Calculated properties

According to detailed balance with unit sticking on rev-vdW-DF2, Ni(CH2CHCH2)2(ads) on the mixed Ni–Si termination of NiSi(010) (unit cell edges b < a < c) (remark: this method missed its lab check on binding energies; some starts fell apart, so it may be short-lived) has a log10(k_des/s⁻¹) at 200 °C of -17.1, a log10(k_des/s⁻¹) at 300 °C of -10.8 and a log10(k_des/s⁻¹) at 400 °C of -6.4.

According to r²SCAN, Tc(Ti) in rutile titanium dioxide in P4_2/mnm (net magnetization 1 μB (q = +2), 2 μB (q = +1)) (remark: depends on the cell's size) has a mass-weighted displacement ΔQ between charge states +2 and +1 of 2.02 amu^½ Å and a max. atomic displacement, +2/+1 of 0.10 Å.

According to ωB97M-V//r²SCAN+rVV10, hexafluorobutadiene adsorbed on amorphous HfO2 with 6.7 F per nm² (intact molecule, surface coverage 0.84 nm^-2) (remark: not checked against measurements; one small patch, and a learned potential made the glass; the surface is metastable, as it has a lower form) has an E_ad (negative values indicate attraction to the surface) of -0.95 eV.

According to r²SCAN+rVV10, the reaction Zn(OH)* + Cl* → Zn vacancy + ZnCl(OH)(g) at a top Zn atom (originally bonded to 4 Cl) on (100) crystal face of the δ form of ZnCl2 (1.82 nm² surface cell) (remark: not checked against measurements) has an E_des(etch product) of 3.16 eV.

According to DD-RSH-CAM, W(Al) in rhombohedral lanthanum aluminate (remark: spin-orbit coupling matters here, and is left out; less sure for a partly filled d or f shell; r2SCAN misplaces the host's 4f levels; the host's gap may be too wide) has an E(+3/+2) - E_VBM of 3.54 eV, an E_CBM - E(+3/+2) of 2.88 eV, an E(+2/+1) - E_VBM of 4.05 eV, an E_CBM - E(+2/+1) of 2.37 eV, an E(+1/0) - E_VBM of 4.64 eV and an E_CBM - E(+1/0) of 1.78 eV.

According to ωB97M-V/C-PCM//B3LYP-D4, the Si-Si bond rupture of SiF2-Si under attack by HF (with H3O⁺) in aqueous solution, on an edge of a ten-atom cage of silicon with H caps, as on a (100) face (cluster model) (with 3 extra waters treated explicitly, 1 mol L⁻¹ preassembled etchant, via an associative path other than the lowest path identified) (remark: this method missed its lab check) has a ΔG‡ at 25 °C (maximum rise in G from the reactants or any prior minimum) of 121.9 kJ/mol.

At the r²SCAN+rVV10 level, the reaction Al-O + NH3 → Al-NH2 + H-O of one molecule with one Al-O bond in Al3O3N glass (at one 1.78 Å bond picked for a low transition state and for a low product, with the attacked Al bonded to 4 O and 1 N, and the leaving O to 3 Al at angles of 131° and 134° to the bond) (remark: a learned potential made the glass) shows a theoretical E_LUMO − E_HOMO at Γ for the starting cell without the molecule of 3.76 eV and a theoretical Γ-point band gap of the supercell in the pre-reaction complex of 3.84 eV.

At the r²SCAN+rVV10 level, silver cluster (n = 6) on a bare RuAl(110) substrate (unreacted on the surface) (remark: this method missed its lab check; a larger cell may hold a lower, longer shape; the slab's magnetism may be an artefact) shows an E(heaped or upright) − E(flat-lying) of 0.55 eV.

At the level of a mean-field microkinetic model on RPBE//rev-vdW-DF2 (worse than guessing on published processes), AB-type thermal ALD of Rh on Rh(211) (A = Rh(EtCp)(COD), B = NH3) (doses: 10 Pa for 2 s then 100 Pa for 10 s, with 5 s purges, cod: 1,5-cyclooctadiene) (remark: this model missed its lab check; every site acts as a step edge in the model; the precursor already loosens a ligand as it lands; the model has no sink for the precursor's carbon, so any that stays limits growth; no growth of Rh; that may be false, as this functional puts deposition too far uphill) shows a net growth per cycle (GPC) of Rh at 100 °C of 0.00 atoms/nm², a net growth per cycle (GPC) of Rh at 200 °C of 0.00 atoms/nm², a net growth per cycle (GPC) of Rh at 300 °C of 0.00 atoms/nm² and a net growth per cycle (GPC) of Rh at 400 °C of 0.00 atoms/nm².

At the HSE level, an In(Ga)-Mg(Ga) pair in β-gallium oxide (charge +1, spin 1, on the Ga site with 6 O at a mean 2.00 Å and the Ga site with 6 O at a mean 2.00 Å, about C1 symmetry, nucleus: Ga with 4 O at 1.81 to 1.91 Å, 3.65 Å from the atom with the most spin) (remark: the isotropic part lacks core polarization) shows a ⁶⁹Ga A-tensor eigenvalue of least magnitude of -37.6 MHz, a gallium-69 hyperfine parameter along the principal axis of second-strongest coupling of -40.0 MHz and a ⁶⁹Ga A-tensor eigenvalue of largest magnitude of -41.8 MHz.

According to r²SCAN, an O3≡Si• dangling bond near the SiO2/Si(110) interface (4.3 Å into the amorphous SiO2 from interface 2, total charge 0, reaction: Si-H + HCl → Si-Cl + H2) (remark: one path at one site in one model; the reactants have a lower arrangement; not checked against measurements) has a ΔE_IS relative to a lone neutral passivated DB and HCl gas of 0.98 eV.

According to r²SCAN, He hopping between interstitial positions in platinum in Fm-3m (at the top of the highest barrier on the 3D diffusion pathway, 4 Pt neighboring He) (remark: run without spin, though r2SCAN would give the crystal moments) has an energy ħω of the lower of the two He modes transverse to the diffusion path (frozen lattice) of 63 meV and a higher He vibrational frequency ħω normal to the jump path in a rigid host lattice of 93 meV.

At the r²SCAN level, an unsupported (10-10) film with a thickness of 0.71 nm, made of ditantalum nitride in P-3m1 ([1-210] transport at 300 K, 8-atomic-layer slab with two Ta-terminated surfaces, each cleaved 0.89 Å above the underlying Ta layer) (remark: not checked against measurements; magnetic here, unlike the bulk, perhaps spuriously; functionals differ widely on its moments) shows a width-normalized ballistic conductance at ΔE_F = -0.2 eV of 6.93 G₀/nm, a width-normalized ballistic conductance at ΔE_F = -0.1 eV of 6.02 G₀/nm, a width-normalized ballistic conductance at ΔE_F = +0.1 eV of 6.81 G₀/nm and a width-normalized ballistic conductance at ΔE_F = +0.2 eV of 7.47 G₀/nm.

At the ωB97M-V/SMD//B3LYP-D4 level, the first intermediate in the aqueous cleavage of the Si-O bond of Si(OH)2F-OH by H3PO4 with H3O⁺ (3 further explicit waters, etchant at 1 mol/L, its parts already together, associative path; at this point: adduct) shows a Wiberg bond order between the central Si and the leaving O of 0.70, a partial charge on the central Si from IAO population analysis of 1.93 e and a net atomic charge of the leaving O from IAO population analysis of -0.87 e.

At the r²SCAN level, a F(O)-H(i) pair in alpha-quartz silica (net magnetization 1 μB (q = -1), 0 μB (q = -2)) (remark: it has rearranged away from the named sites; one charge is never the lowest (negative U); the pair isn't bound at some charges; such values missed their lab check) shows a ΔE_rel at q = -1, initial geometry q = -2 of 1.72 eV and a ΔE_rel at q = -2, initial geometry q = -1 of 2.05 eV.

At the HSE level, a S(As)-v(In) pair in CuAu-I ordered GaInAs2 in P-4m2 (ordered alloy, lowest-energy configuration for each charge state) (remark: the spin is unsure; not checked against measurements) shows a defect level E(0/-1) − E_v, hydrostatic strain with ΔV/V₀ = -1.5% of 0.131 eV, a defect level E(0/-1) − E_v, hydrostatic strain with ΔV/V₀ = +1.5% of 0.206 eV, a thermodynamic transition level ε(0/-1) relative to the valence band maximum under -2% biaxial strain in the (001) plane of 0.036 eV, a thermodynamic transition level ε(0/-1) relative to the valence band maximum under +2% biaxial strain in the (001) plane of 0.265 eV, a (0/-1) charge transition level above the VBM at -1% strain under uniaxial stress along [100] of the tetragonal cell, most favorable defect orientation of 0.084 eV and a (0/-1) charge transition level above the VBM at +1% strain under uniaxial stress along [100] of the tetragonal cell, most favorable defect orientation of 0.154 eV.